Computed values

Calculations on the band of the antisymmetric deformation of CH3 bonded to N (8 modes per cell) at the reacting site after the step O-SiMe3* + ZrCp(NMe2)3 → O-Zr(C5H5)(NMe2)2* + SiMe3(NMe2) (earlier: SiMe3(NMe2) binds at O-H and loses NMe2 as HNMe2) on low-cristobalite SiO$_2$(101) (single-silanol coverage: 4.9 nm⁻²) (slab model with a cell area of 1.6 nm²) with r²SCAN+rVV10 (remark: such values missed their lab check in r2SCAN+rVV10; the product may have lower forms) yield an intensity-weighted band center in the harmonic approximation of 1483 1/cm and a harmonic wavenumber with deuterium substituted for hydrogen of 1064 1/cm.
With r²SCAN+rVV10, we obtain for the band of the symmetric N-H stretch of NH2 bonded to Hf (2 modes per cell) at the reacting site after the step N-Hf(NH2)(NEtMe)2* + NH3 → N-Hf(NH2)2(NEtMe)* + HNEtMe (earlier: Hf(NEtMe)4 binds at N-H and loses NEtMe as HNEtMe, then NH3 replaces the grafted group's NEtMe with NH2, releasing HNEtMe) on β-Si3N4(0001) with 6.0 NH2 and 6.0 NH per nm² (1.5 nm² cell) (remark: such values missed their lab check in r2SCAN+rVV10; the product may have lower forms) an intensity-weighted band center in the harmonic approximation of 3494 1/cm, an anharmonic wavenumber estimated from a Morse potential of 3335 1/cm and a harmonic wavenumber with deuterium substituted for hydrogen of 2527 1/cm.